Simulation summary

| compound | symmetry | system | functional | remark | result |
|---|---|---|---|---|---|
| monoclinic AlGa3In4Sb8 | Cm, no. 8 | neutral antisite In on the Ga sublattice (site 2 of 3), pure-element reservoirs, 32-atom supercell | GGA-PBEsol | doubtful: it relaxed to a cell whose proportions differ from the given one's by over 8% | E_f 0.03 eV |
| rhombohedral CuLi3Cl4 | R3m, no. 160 | neutral vacant Cl site (site 3 of 4), 32-atom supercell | GGA-PBEsol | - | net spin magnetisation per cell 1 Bohr magnetons; maximum local spin moment 0.040 Bohr magnetons |
| rhombohedral AlZn2Ca4 | R-3m, no. 166 | substitutional Ge impurity at the Al site, 1 out of 4 | BLYP | doubtful: it includes the strain energy of another functional's geometry | energy of substitution -0.64 eV |
| cubic Pt12W | Im-3, no. 204 | neutral C at an interstitial site, W-rich case, periodic cell with 26 atoms | WC | doubtful: it includes the strain energy of another functional's geometry | E_f 1.58 eV |
| monoclinic Ga2InTeSe2 | Cm, no. 8 | atomically thin sheet, N = 2 layers | r2SCAN+D3(BJ)-ATM | - | average electron effective mass 0.17 m₀ |
| trigonal Bi12Sn3S19Cl2 | P31m, no. 157 | two widely spaced dopants | LAK | doubtful: it includes the strain energy of another functional's geometry | E(pair) − E(isolated defects) 0.187 eV |
| triclinic W3TaS3Se5 | P1, no. 1 | substitutional Bi impurity at the W site (next to 1 S and 5 Se), 1 out of 6 | PET-OMat-S (machine-learned potential) | doubtful: it includes the strain energy of another functional's geometry | energy of substitution 4.75 eV |
| Zr3TiRh4 | P4/mmm | - | HSE | - | density of states within about 0.4 eV of the Fermi energy 0.671 states/eV per atom |